dried amorphous SiO2, with strained, exposed Si and 1.4 free OH per nm², C atom (bonded to 2 H, C and N; one of 2 alike) of intact adsorbed SiMe3(NEt2), coverage 0.69 per nm² | r²SCAN on r²SCAN+rVV10 geometries (remark: one small patch, and a learned potential made the glass; the surface is metastable, as it has a lower form) | ground-state Bader charge of C 0.30 e | C Bader charge (core-hole state, incl. hole charge) -0.79 e | increase in the adsorbate's Bader electron population with the core hole (an overestimate of the charge transfer) 0.10 | spread of initial-state C 1s binding-energy shifts over like sites (maximum minus minimum) 0.10 eV